* Zr2TiNb2N5 (zirconium titanium niobium nitride) (I4mm), (110) slab, slab thickness = 6.6 Å: DFT (PBEsol) (remark: doubtful: the cell's symmetry or starting geometry may have kept it from a lower structure) density of states within about 0.2 eV of the Fermi level 0.471 states/eV per atom
* Fe5 Ge1 Ru1 Si2 Ti3 (Cm): DFT (PBEsol) bulk modulus 246 GPa
* La2Sc3 intermetallic (R-3m), (11-20) slab, slab thickness = 6.8 Å: r2SCAN meta-GGA surface energy 1.1 J/m²
* C2 N3 Nb2 Ti3(001) surface (I4/mmm), slab thickness = 10.8 Å: DFT (PBEsol) (remark: doubtful) work function 4.0 eV
* orthorhombic inverse perovskite Sr3SiO(100) surface, slab thickness = 3.5 Å: DFT (PBEsol) surface energy 0.7 J/m²
* Sr5CaO6 (strontium calcium oxide) (C2/m): rigid-ion Morse (force field) bulk modulus 81 GPa
* Ge1 La3 S2(100) surface (Immm), slab thickness = 8.5 Å: HSE06 hybrid DFT theoretical band gap 0.0 eV
* Sr5MgIn4 intermetallic (P4/mmm), (110) slab, slab thickness = 5.7 Å: HSE06 hybrid DFT theoretical band gap 0.0 eV
* ScTe2 (scandium telluride) (C2/m), W_Sc defect, 1 in every 10 substituted: r2SCAN meta-GGA lattice constant a 7.180 Å, lattice constant b 13.60 Å, lattice constant c 3.988 Å, mean distance from the doped site to its 8 nearest neighbours 2.925 Å, change in volume per atom -1.735 %
* RhPt2Zn3 intermetallic (P4/mmm): BEEF-vdW volume 15 Å³ per atom
* Mn2Sn3O8 (manganese tin oxide) (C2/m): DFT (PBEsol) density of states within about 0.4 eV of the Fermi level 0.077 states/eV per atom, spin polarisation near the Fermi level 87.71 %, shear modulus (Hill average) 35.93 GPa, Young's modulus (Hill average) 98.40 GPa, largest spin moment on one atom 4.146 μB, Poisson's ratio (Hill average) 0.369
* LuSb2O4Cl (P4/mmm), neutral Sb-on-Lu antisite, 32-atom cell: SCAN0 theoretical widest gap near the Fermi level 2.656 eV, theoretical gap between filled and empty levels 2.656 eV
* Cd1 S1 Se5 Zn5 (P3m1), In_Zn defect (site 1 of 5), 1 in every 15 substituted: DFT-LDA (remark: doubtful: it includes the strain energy of another functional's geometry) substitution energy 1.4 eV
* Cu2InGa3Te8 (F222): r2SCAN meta-GGA density of states within about 0.4 eV of the Fermi level 0.488 states/eV per atom, energy of mixing from CuGa2Te4 and CuIn2Te4 in the P-42m structure 5.809 meV/atom
* AuInSn intermetallic (F-43m): DFT-LDA elastic constant C44 16.68 GPa, Poisson's ratio (Hill average) 0.403, longitudinal speed of sound in a polycrystal 3.275 km/s, transverse speed of sound in a polycrystal 1.322 km/s, elastic Debye temperature 155.5 K
* In1 Si1 Te3 (P-31m), Li_In defect, 1 in every 6 substituted: HSE06+D3(BJ) theoretical widest gap near the Fermi level 0.790 eV, theoretical gap between filled and empty levels 0.000 eV